Formula & Space group & Theory & Result \\
\hline
tetragonal ZrCoAs$_{2}$ & P4/nmm, no. 129 & DFT-r2SCAN & volume 16 Å³/atom \\
tetragonal Sc$_{2}$RuAl$_{4}$Ge$_{2}$ & I4/mmm, no. 139 & DFT-r2SCAN & formation energy -0.7 eV/atom \\